DFT results

According to DFT-r2SCAN, Mg2Nb3W5 (Cmcm, No. 63) has a volume per atom of 17.8 Å3/atom.